First-principles data

When aqueous-phase Si–C scission by HF2⁻ in the Si(OH)3-CH2SiH3 cluster model of SiC or SiCO (6 further explicit waters, etchant at 1 mol/L, associative path) is calculated with LC-ωPBE-D3(BJ)/SMD//B3LYP-D4 (remark: this method missed its lab check; the change with temperature is unreliable), the lg(k/s⁻¹) per bond from Eyring theory at 80 °C and c(etchant) = 1 mol/L is -12.7.
We ran PBE0-D3(BJ)/SMD//B3LYP-D4 on the aqueous cleavage of the Hf-O bond of Hf(OH)3-OAl(OH)2(H2O) (a cluster model of doped or mixed HfO2) by HF (3 further explicit waters, etchant at 1 mol/L, a path on which the metal first binds the new group) (remark: this method missed its lab check; the change with temperature is unreliable; the metal has fewer neighbors than in many solids, so may react far more easily than its film; the metal may hold too few waters; ωB97M-V's barriers on metals are below measured ones; forms with a further bridge, which can be much lower, were left out) and found that its lg(k/s⁻¹) per bond from Eyring theory at 80 °C and c(etchant) = 1 mol/L is 4.8.
We ran r2SCAN-D4/SMD//B3LYP-D4 on the aqueous cleavage of the Si-O bond of Si(OH)3-OSiH3 (a cluster model of SiO2) by H2O2 (keeping its O-O bond) (3 further explicit waters, etchant at 1 mol/L, associative path) (remark: this method missed its lab check; the change with temperature is unreliable) and found that its lg(k/s⁻¹) per bond from Eyring theory at 80 °C and c(etchant) = 1 mol/L is -1.3.
We ran PBE0-D3(BJ)/SMD//B3LYP-D4 on HCl-induced Si–Si bond scission in the silicon model cluster Si(OH)3–SiH3 in the aqueous phase (3 further explicit waters, etchant at 1 mol/L, its parts already together, direct path with no adduct) (remark: this method missed its lab check; the change with temperature is unreliable) and found that its log10 of the reaction rate per bond in 1/s from the Eyring equation at 80 °C with the preassociated etchant complex at 1 M is -6.5.
When the aqueous Ge(OSiH3)3-SiH3 + HO2⁻ reaction (oxidation at the Ge–Si bond, cluster model of SiGe under native oxide) (3 further explicit waters, etchant at 1 mol/L, multistep oxidation) is calculated with r2SCAN-D4/SMD//B3LYP-D4 (remark: this method missed its lab check; the change with temperature is unreliable; another path, with a much lower barrier, may be taken instead; ωB97M-V's barriers for Ge and SiGe are far above those from measured etch rates), the lg(k/s⁻¹) per bond from Eyring theory at 80 °C and c(etchant) = 1 mol/L is 8.3.
When the breaking of the Si-Si bond by HF in aqueous solution (SiGe modeled as the cluster SiH2(OH)-Si(GeH3)3) (3 further explicit waters, etchant at 1 mol/L, associative path) is calculated with r2SCAN-D4/SMD//B3LYP-D4 (remark: this method missed its lab check; the change with temperature is unreliable), the lg(k/s⁻¹) per bond from Eyring theory at 80 °C and c(etchant) = 1 mol/L is 1.7.
We ran LC-ωPBE-D3(BJ)/SMD//B3LYP-D4 on the wet chemical oxidation of the Si-Si bond in silicon (cluster model SiH2(OH)-SiH(SiH3)2) by aqueous HO2⁻ (3 further explicit waters, etchant at 1 mol/L, multistep oxidation) (remark: this method missed its lab check; the change with temperature is unreliable) and found that its lg(k/s⁻¹) per bond from Eyring theory at 80 °C and c(etchant) = 1 mol/L is 6.6.
We ran ωB97M-V/C-PCM//B3LYP-D4 on the aqueous cleavage of the Si-N bond of Si(OH)3-NH2 (a cluster model of silicon nitride) by OH⁻ (3 further explicit waters, etchant at 1 mol/L, associative path) (remark: this method missed its lab check; the change with temperature is unreliable; ωB97M-V's Si-N barriers are far below those from measured etch rates) and found that its lg(k/s⁻¹) per bond from Eyring theory at 80 °C and c(etchant) = 1 mol/L is 4.8.